Computed values

C2H20CuLi2N6O22P6 (0 0 1) surface [P-1, No. 2], terminated by H (out of LiH), with HN (out of HNO), H (out of CH), N, C (out of CH), O (out of HNO), H, Li (out of LiH) and HN beneath | r2SCAN+rVV10 | surface formation energy: 0.32 J/m2
wurtzite ZnO [P63mc], Hf on Zn's site | r2SCAN with HSE06 band edges (remark: further charges may be stable) | (+/2+) double donor level above the valence band: 2.40 eV | (+/2+) double donor level below the conduction band: 0.13 eV | (0/+) donor level below the conduction band: 0.03 eV
SrLaO2(O2) [Cm], (100) surface, ending in O over O, O and Sr | r²SCAN | work function φ: 5.38 eV
Hf3GeO8 (0 0 1) surface [I-42m, No. 121], terminated by 2 O, with 2 Hf beneath, from the bulk band edges | HSE | ionisation energy: 8.91 eV
Ni2CoSe4 [C2/m] | r²SCAN | Ni–Se nearest-neighbor distance: 2.39 angstrom | Co–Se nearest-neighbor distance: 2.42 angstrom
CuAlTeO6 (1 0 1) surface [P4_2nm, No. 102], O-terminated, with Cu, O, O and Te beneath, from the bulk band edges | HSE | electron affinity χ: 6.15 eV
Cu2ScInO4 (copper scandium indium oxide) [P-3m1, No. 164], substitutional holmium impurity at the indium site, at the defect's most favorable μ limit | r2SCAN with HSE06 band edges | formation energy in the 0 charge state with the Fermi level at the valence band maximum: 0.47 eV
Ba(PF6)F [P-1, No. 2], substitutional yttrium impurity at the barium site, at the defect's most favorable μ limit | r2SCAN with HSE06 band edges | formation energy in the +1 charge state with the Fermi level at the valence band maximum: -3.30 eV | formation energy in the 0 charge state with the Fermi level at the valence band maximum: 2.82 eV | formation energy in the -1 charge state with the Fermi level at the valence band maximum: 7.75 eV